With ωB97M-V//ωB97X-D3(BJ), we obtain for gaseous AlCl3(AsH3) (name: (arsine)trichloroaluminium) a H 1s character of the excess-electron orbital in the relaxed anion of 36 %, an As 4p character of the excess-electron orbital in the relaxed anion of 20 %, an Al 3s character of the excess-electron orbital in the relaxed anion of 11 %, a Cl 3p character of the excess-electron orbital in the relaxed anion of 10 %, an Al 3p character of the excess-electron orbital in the relaxed anion of 6 % and an As 4s character of the excess-electron orbital in the relaxed anion of 5 %.
Calculations on gaseous ReH (name: rhenium monohydride) with ωB97M-V//ωB97X-D3(BJ) yield a H 1s character of the excess-electron orbital in the relaxed anion of 30 %, a Re 5d character of the excess-electron orbital in the relaxed anion of 19 %, a Re 6s character of the excess-electron orbital in the relaxed anion of 18 %, a contribution from outside the free atoms' occupied shells to the extra electron's orbital in the optimised anion of 34 % and a r_rms (added-electron orbital, anion at its optimized geometry) of 2.4 Å.
With ωB97M-V//ωB97X-D3(BJ), we obtain for gaseous W(CO)3(PH3) (name: tricarbonyl(phosphine)tungsten) a H 1s character of the excess-electron orbital in the relaxed anion of 6 %, a contribution from outside the free atoms' occupied shells to the extra electron's orbital in the optimised anion of 18 % and a r_rms (added-electron orbital, anion at its optimized geometry) of 2.2 Å.
Calculations on gaseous BuPO3H2 (name: butylphosphonic acid) with ωB97M-V//ωB97X-D3(BJ) (remark: more diffuse functions might bind the anion more; the ion is at best metastable) yield a H 1s character of the excess-electron orbital in the relaxed anion of 26 %, an O 2p character of the excess-electron orbital in the relaxed anion of 5 %, a contribution from outside the free atoms' occupied shells to the extra electron's orbital in the optimised anion of 62 % and a r_rms (added-electron orbital, anion at its optimized geometry) of 3.1 Å.